Simulation summary

indium scandium nitride InSc2N3 (space group #156), (11-20) surface, 6.9 Å thick layer
functional: optB88-vdW
CBM depth below vacuum: 3.12 eV

MgSiN2 (space group #156), (11-20) surface, 6.2 Å thick layer
functional: DFT (PBEsol)
CBM depth below vacuum: 3.10 eV

yttrium cobalt oxide YCoO3 (space group #167), (11-20) surface, 7.9 Å thick layer
functional: DFT (LDA)
CBM depth below vacuum: 5.39 eV

ordered W0.5Mo0.5O3 (space group #6), two-dimensional crystal, 2-layer stack
functional: HSE06@PBE
remark: doubtful
CBM depth below vacuum: 6.43 eV

Sc3AlN4 (space group C2/m), (010) surface, 6.2 Å film
functional: r²SCAN+D3(BJ)
CBM depth below vacuum: 2.21 eV

ordered NaLiTe0.5Se0.5 (space group #160), (11-20) surface, 9.4 Å thick layer
functional: DFT (PBEsol)
CBM depth below vacuum: 2.22 eV

lithium vanadium oxide Li2VO3 (space group #9), (010) surface, 8.5 Å thick layer
functional: PBE+U
CBM depth below vacuum: 3.88 eV

hafnium tin sulfide Hf2SnS6 (space group #12), two-dimensional crystal, 2-layer stack
functional: HSE06@PBE
CBM depth below vacuum: 5.28 eV

scandium copper telluride ScCuTe2 (space group #156), (11-20) surface, 6.4 Å thick layer
functional: DFT (PBE)
CBM depth below vacuum: 4.38 eV

BiSbTe3 (space group R3m), sheet, 2 layers
functional: r²SCAN+rVV10
remark: doubtful
CBM depth below vacuum: 4.43 eV

4H-ZnSe (space group #186), (10-10) surface, 6.9 Å thick layer
functional: DFT (r2SCAN)
CBM depth below vacuum: 3.79 eV
experiment: ZnSe (F-43m): electron affinity 4.09 eV (approximate value)

chromium tantalum oxide CrTaO4 (space group #109), (110) surface, 7.0 Å thick layer
functional: DFT (r2SCAN)
CBM depth below vacuum: 5.08 eV